Compound & System & Functional & Remark & O K-edge absorption cross section at the 1st of 3 peaks [Mb] & Cross section at the 2nd of 3 maxima in the O K-edge NEXAFS [Mb] & O K-edge XANES intensity at the top of peak 3 of 3 (as a cross section) [Mb] \\
\hline
amorphous InGaZnO4 (cooled at 3 K/ps) & O atom (neighbours Zn at 1.96 Å (which has 4 O), In at 2.10 Å (6 O), Zn at 2.14 Å (4 O), In at 2.20 Å (5 O)), defect-free, quenched sample 6, 1 eV broadening, energy scale calibrated to ZnO's measured peak & r²SCAN with half a core hole & not checked against measurements; a learned potential made the glass & 0.90 & 1.14 & 0.40 \\